DFT results

bcc Nb, substitutional zinc (Zn_{Nb}), sublattice concentration 1/32 | HSE06 hybrid DFT | energy of substitution: 0.00 eV
TaIr in Pmma, no. 51, Bi on the Ir site (site 2 of 2), 1 out of 12 | PET-OMat-S (machine-learned potential) | energy of substitution: 3.42 eV